Calculated properties

## single phosphorus atom on the (111) face of platinum
PBEsol results
remark: the same calculation in r2SCAN+rVV10 missed its lab check on barriers
E_a for hopping along the fast-diffusion direction: 0.529 eV

## a single Ru adatom on Cu(111) with Cr in a quarter of its top layer
PBEsol results
remark: not checked against measurements; the search for paths was incomplete; a lower route may have been missed; the program warned about an electronic state; functionals disagree on its spin; the added element's arrangement is assumed
E_a for hopping along the fast-diffusion direction: 0.969 eV
E_a for exchange with a surface atom: 1.373 eV